Simulation summary

| Compound | Symmetry | Functional | V/N [Å³ per atom] |
|---|---|---|---|
| Ti2Pb3O7 | Cmc21 | HSE06+D3 | 13 |
| BiYO4 | I41/amd | r²SCAN | 13 |
| Sr3PtZr2O9 | P21/c | r²SCAN | 13 |
| Th13O14Te12 | P4/nmm | r²SCAN+rVV10 | 21 |